DFT results

- InGaZnO$_4$ (amorphous, bare surface), F atom (in a molecule with no bond to the surface; bonded to C; one of 3 alike) of intact adsorbed CHF3, θ = 0.86 nm⁻²: r²SCAN+rVV10 (remark: one small patch, and a learned potential made the glass) d_F-C 1.35 Å, height along the surface normal, measured from the adsorbate-free slab's topmost heavy atom 0.6 Å
- baddeleyite-type hafnium oxide, As$_{\mathrm{Hf}}$, total magnetization (μB): 1 for q = -2, 0 for q = -3: DFT (r2SCAN) (remark: one charge is never the lowest (negative U); the same atoms are lower as another defect; the host also self-traps holes; such barriers missed their lab check, and real ones can be far lower) Marcus activation energy for hole capture by the defect in charge state -3 2.29 eV
- H-terminated Si$_{0.5}$Ge$_{0.5}$(100)-(2×1) (one H per dimer atom), reaction SiH4 → SiH3* + H* (opening one of the surface's Si-Ge bonds), 1.22 nm² periodic slab, gas held at 10 Pa: transition-state theory on ωB97M-V//r²SCAN+rVV10 (remark: r2SCAN+rVV10 missed its lab check on sticking probabilities; one random arrangement of the alloy; with estimated vibrations) log10(k/s⁻¹) from the adsorbed state at 250 °C -8.8
- Rh + Os system (two neutral atoms in free space), lowest-energy spin-unrestricted solution found: scalar-relativistic CCSD(T) (remark: unlike r2SCAN's) net number of unpaired spins at a separation of 1.8 Å 1